First-principles data

When the reaction Al(C2H5)2* + RuCl2(CO)3* → Al(C2H5)2Cl* + RuCl(CO)3* on Al/Ru-terminated RuAl(110) is calculated with r2SCAN+rVV10//rev-vdW-DF2 (remark: this method puts whole depositions too far uphill; the slab's lower magnetic state isn't used), the reaction energy for separately adsorbed reactants and products is -1.02 eV. We ran RPBE//rev-vdW-DF2 on the reaction CH3N(CH2)CH2* → CH2N(CH2)CH2* + H* on Al/Cu-terminated η2-CuAl(001) (axes b < c < a) (remark: not checked against measurements) and found that its reaction energy for separately adsorbed reactants and products is 0.70 eV. When the reaction Al(N(CH3)2)3I* → Al(N(CH3)2)2I* + N(CH3)2* on Al-terminated D023-ZrAl3(110) is calculated with RPBE//rev-vdW-DF2 (remark: this method puts whole depositions too far uphill), the reaction energy for separately adsorbed reactants and products is -1.15 eV. We ran ωB97M-V//r2SCAN+rVV10 on the ligand transfer Cl* + Hacac → acac* + HCl, which hands acac to a top Zn atom (originally bonded to 4 Cl) on (100) surface of δ-ZnCl2 (1.82 nm² surface cell) (remark: not checked against measurements; the product has a lower form) and found that its energy of reaction between the separated reactants and the separated products is 0.74 eV and its desorption energy of the product molecule is 0.35 eV. We ran HSE06-D3(BJ)//r2SCAN+rVV10 with a ωB97M-V cluster correction on the etch step (*Ge)2(*GeF)GeF + Br(g) → (*Ge)2GeBrF + *GeF• (Br• breaking the Ge-Ge dimer bond) on Ge(100)-(2×1), with one F on each dimer atom (1.28 nm² cell) (remark: not checked against measurements; without the halogen atom's spin-orbit coupling) and found that its ΔE from the separated reactants to the product is -1.95 eV. We ran RPBE//rev-vdW-DF2 on CH3CH2I(ads) → CH3CHI(ads) + H(ads) on Ru(0001) with 1.3 nm⁻² of preadsorbed 2,4-dimethylpentadienyl (1.59 nm² cell, dmpd: 2,4-dimethylpentadienyl) (remark: not checked against measurements) and found that its reaction energy for separately adsorbed reactants and products is 0.38 eV. When the reaction CH3* + H* → CH4(g) (recombinative desorption) at two bonded surface atoms (Ga-CH3 and P-H) on otherwise bare GaAs(110) (1.35 nm² surface cell) is calculated with rev-vdW-DF2//r2SCAN+rVV10 (remark: not checked against measurements), the reaction energy with products at infinite separation is 0.06 eV, the ΔE_r to the adsorbed product state, prior to desorption is -0.08 eV and the desorption energy E_des (gaseous product) is 0.15 eV. We ran RPBE//rev-vdW-DF2 on the reaction HCHO* → CH2* + O* on Rh(111) precovered with 11.9 F per nm² (1.01 nm² cell) (remark: not checked against measurements) and found that its reaction energy for separately adsorbed reactants and products is 1.30 eV. We ran RPBE//r2SCAN+rVV10 on the etch step (*N)SiF3 + HCl(g) + H2O(g) → *NH + H2O(g) + SiClF3(g) (HCl breaking the last Si-N back bond, with H2O as the proton's relay; once the site has reacted with 2 HF; the site also has a dative bond) on β-Si3N4(0001) with 6.0 NH2 and 6.0 NH per nm² (1.50 nm² cell) (remark: not checked against measurements; other bonds change too; the by-product is still bonded; the reference surface relaxed to a lower form) and found that its energy of reaction from the isolated reactants to the adsorbed products, without desorption is -0.54 eV and its co-desorption energy of the two gaseous products is -0.04 eV. We ran r2SCAN+rVV10//rev-vdW-DF2 on the reaction SiH3Cl* → SiH2Cl* + H* on Si-terminated TaSi2(10-12) precovered with 7.9 Br per nm² (1.53 nm² cell) (remark: not checked against measurements; the surface itself rearranges; an adsorbed state may be short-lived; the layer rearranges into a higher form than its reference, and a lower one may exist; the layer has a lower arrangement that the search missed; may include a further rebuilding of the surface) and found that its reaction energy for separately adsorbed reactants and products is 0.10 eV. We ran r2SCAN on r2SCAN+rVV10 geometries on the reaction P-O + HBr → P-Br + H-O of one molecule with one P-O bond in phosphosilicate glass (PSG) with P:Si = 1:8 (Si32P4O74 model) (avg. over 3 typical bond sites) (remark: the same calculation in r2SCAN+rVV10 missed its lab check on reaction energies; the glass is a bond-switching model) and found that its ΔE_r with respect to the isolated gas molecule and the empty glass host (exothermic if < 0) is 1.30 eV. We ran r2SCAN+rVV10//rev-vdW-DF2 on the reaction AlH(CH3)2* → AlH(CH3)* + CH3* on Al-terminated γ-TiAl(110) precovered with 3.7 CH3CH(CH3)O per nm² (1.37 nm² cell) (remark: this method puts whole depositions too far uphill; an adsorbed state may be short-lived; the layer rearranges into a higher form than its reference, and a lower one may exist; the search may have missed a lower arrangement of the layer; the slab's lower magnetic state isn't used) and found that its reaction energy for separately adsorbed reactants and products is -0.67 eV. We ran RPBE//rev-vdW-DF2 on the dissociation of adsorbed SiBr2I into adsorbed SiBrI and adsorbed Br on the Si-terminated (021) surface of ZrSi2 (c < a < b setting) (remark: not checked against measurements) and found that its reaction energy for separately adsorbed reactants and products is -0.95 eV. When the reaction AlCpI2* → AlI2* + (Cp)* on Al-terminated NiAl(100) is calculated with RPBE//rev-vdW-DF2 (remark: this method puts whole depositions too far uphill; an adsorbate's ring lies on the surface, and has nearly left its metal; an adsorbate has partly split), the reaction energy for separately adsorbed reactants and products is -0.63 eV. When the reaction O-H* + Ir(acac)3 → O-Ir(acac)2* + Hacac (first ligand exchange) on α-phase Al2O3(0001) surface after hydroxylation, with an areal density of bridging OH of 15.3 nm⁻² (1.37 nm² surface cell) is calculated with HSE06-D3(BJ)//r2SCAN+rVV10 (remark: not checked against measurements; a structure isn't fully relaxed), the overall reaction energy at the best site found, separated reactants to separated products is 0.04 eV. We ran rev-vdW-DF2 on the reaction Ir(cod)(Cp)* + O* → Ir(cyclo[CCHCHCHCH])(cod)* + OH* on Ir(211) (cod: 1,5-cyclooctadiene) (remark: this method puts whole depositions too far uphill; an adsorbate's ring lies on the surface, and has nearly left its metal) and found that its reaction energy for separately adsorbed reactants and products is -1.19 eV. When adsorbed SiH3CH3 splitting into adsorbed CH3 and adsorbed SiH3 on the Si-terminated (111) facet of NiSi2, precovered with 1.7 PF3 nm⁻² (surface cell area 1.15 nm²) is calculated with r2SCAN+rVV10//rev-vdW-DF2 (remark: not checked against measurements; an adsorbed state may be short-lived), the reaction energy for separately adsorbed reactants and products is -1.10 eV. We ran r2SCAN on r2SCAN+rVV10 geometries on the reaction Al-N + H2S → Al-SH + H-N of one molecule with one Al-N bond in glassy AlN (lowest value found among bonds of this type) (remark: the same calculation in r2SCAN+rVV10 missed its lab check on reaction energies; a learned potential made the glass; the search is unsure in glasses with a metal; the attacked bond doesn't fully break) and found that its ΔE_r with respect to the isolated gas molecule and the empty glass host (exothermic if < 0) is 0.68 eV. When the reaction O-SiH2I* + OH → O-SiHI* + H2O (hydrogen abstraction by a radical; following O-H* + SiH2I2 → O-SiH2I* + HI; the grafted Si is bonded to one O of the surface) on α-cristobalite SiO2(101) surface with 4.9 single silanol groups/nm² (1.63 nm² supercell) is calculated with HSE06-D3(BJ)//r2SCAN+rVV10 (remark: not checked against measurements), the net energy change from isolated reactants to isolated products is -1.35 eV, the reaction energy ΔE at the best site sampled, with reactants and products at infinite separation is -1.39 eV, the E(adsorbed products before desorption) − E(separated reactants) is -1.88 eV and the desorption energy of the gaseous byproduct is 0.53 eV. We ran RPBE//r2SCAN+rVV10 on the etch step F(g) → F (on the site's own Ge), with the surface's Si-Si and Ge-F parted, and Si-F formed (the first reaction of F• near the Ge-Si back bond of (*Si)GeF3; once the site has reacted with 2 F2; Ge in place of the reacting Si atom) on Si(100)-(2×1) surface with every surface dimer terminated by one F per atom (1.18 nm² surface cell) (remark: not checked against measurements) and found that its ΔE from the separated reactants to the product is -3.22 eV. When SiH3CH3* dissociation to CH3* and SiH3* on Co–Si-terminated CoSi(100) with an adlayer of 20.5 Co atoms nm⁻² (surface cell area 1.17 nm²) is calculated with rev-vdW-DF2 (remark: not checked against measurements; a pose with a barely broken bond is lower; an adsorbed state may be short-lived; it may split as it lands), the reaction energy for separately adsorbed reactants and products is -0.47 eV. We ran optB88-vdW//rev-vdW-DF2 on the reaction dmap* → CH3N(CH2)CH2CH(CH3)O* + H* on Al/Cu-terminated θ-CuAl2(101) (dmap: 1-dimethylamino-2-propoxide) (remark: not checked against measurements; the surface itself rearranges) and found that its reaction energy for separately adsorbed reactants and products is 0.52 eV. We ran rev-vdW-DF2 on r2SCAN+rVV10 geometries on the reaction Si-O + CH3OH → Si-OCH3 + H-O of one molecule with one Si-O bond in porous OSG (SiCOH) with CH3/Si = 2/3 (Si27C18O45H54 cell) (one site selected for low final-state energy, d(Si–O) = 1.63 Å, ∠Si–O–Si = 138°, attacked Si with 3 O and 1 C neighbors, leaving O with 2 Si) (remark: the same calculation in r2SCAN+rVV10 missed its lab check on reaction energies; the glass is a bond-switching model) and found that its ΔE_r with respect to the isolated gas molecule and the empty glass host (exothermic if < 0) is -0.45 eV. When the reaction Si-O + CH3OH → Si-OCH3 + H-O of one molecule with one Si-O bond in BPSG with an atomic ratio B:P:Si = 3:2:14 (modeled as Si28B6P4O75) (attack at Si in 4-fold O coordination, leaving O attached to 1 P and 1 Si with a bond angle of 123°, at one 1.66 Å bond selected for a low-energy TS) is calculated with r2SCAN on r2SCAN+rVV10 geometries (remark: the same calculation in r2SCAN+rVV10 missed its lab check on reaction energies; the glass is a bond-switching model; other bonds change too; includes a lasting rearrangement of the glass), the ΔE_r with respect to the isolated gas molecule and the empty glass host (exothermic if < 0) is -0.25 eV. We ran rev-vdW-DF2 on the reaction Sc(Me-amd)Cp2* → Sc(Me-amd)(Cp)* + (Cp)* on Al/Sc-terminated Al3Sc(111) (Me-amd: N,N'-dimethylacetamidinate) (remark: this method puts whole depositions too far uphill) and found that its reaction energy for separately adsorbed reactants and products is -1.14 eV. We ran optB88-vdW//rev-vdW-DF2 on SiH3SiH2* ⟶ SiH3* + SiH2* on Ru/Si-terminated RuSi(110) with the CsCl structure and an Si areal density of 8.2 per nm² (surface cell area 0.97 nm²) (remark: not checked against measurements; the surface itself rearranges; an adsorbed state may be short-lived; a pose with a barely broken bond is lower) and found that its reaction energy for separately adsorbed reactants and products is -0.84 eV. When the reaction Mo(CH2CHCH2)Cp(CO)2* + O* → Mo(CH2CHCH2)(CO)2* + cyclo[CH(O)CHCHCHCH]* on Mo(111) is calculated with optB88-vdW//rev-vdW-DF2 (remark: this method puts whole depositions too far uphill), the reaction energy for separately adsorbed reactants and products is 0.45 eV. When the ligand transfer F* + AlCl(CH3)2 → Cl* + AlF(CH3)2, which hands Cl to a top Sn atom (originally bonded to 5 O and 1 F) on rutile SnO2(110) fluorinated to a coverage of 9.3 F atoms/nm² (1.29 nm² surface cell) is calculated with r2SCAN+rVV10 (remark: not checked against measurements; other bonds change too; sensitive to the slab's thickness), the energy of reaction between the separated reactants and the separated products is -0.44 eV. When cyclo[CH(SiH2)CHCHCHCH](ads) → C5H5(ads) + SiH2(ads) over Si/Ti-terminated Ti5Si3 (0001) is calculated with rev-vdW-DF2 (remark: not checked against measurements; the program warned about an electronic state), the reaction energy for separately adsorbed reactants and products is -1.04 eV. We ran optB88-vdW//rev-vdW-DF2 on cyclo[C(CHCH3)CHCHCHCH]* → cyclo[C(CCH3)CHCHCHCH]* + H* on Co/Si-terminated CoSi2(110) (remark: not checked against measurements; the surface itself rearranges) and found that its reaction energy for separately adsorbed reactants and products is 0.06 eV. We ran r2SCAN on r2SCAN+rVV10 geometries on the reaction Zn-O + HF → Zn-F + H-O of one molecule with one Zn-O bond in glassy ZnSnO3 (lowest value found among bonds of this type) (remark: the same calculation in r2SCAN+rVV10 missed its lab check on reaction energies; a learned potential made the glass; the search is unsure in glasses with a metal; the attacked bond doesn't fully break; includes a lasting rearrangement of the glass) and found that its ΔE_r with respect to the isolated gas molecule and the empty glass host (exothermic if < 0) is -1.52 eV. When the reaction W-O + H2S → W-SH + H-O of one molecule with one W-O bond in glassy WO3 (at a typical W–O–W linkage of 109°, breaking bond 1.93 Å, target W bonded to 6 O, leaving O to 2 W) is calculated with rev-vdW-DF2 on r2SCAN+rVV10 geometries (remark: the same calculation in r2SCAN+rVV10 missed its lab check on reaction energies; a learned potential made the glass; its cells are open ones, with large voids; the search is unsure in glasses with a metal; the attacked bond doesn't fully break), the ΔE_r with respect to the isolated gas molecule and the empty glass host (exothermic if < 0) is 0.09 eV.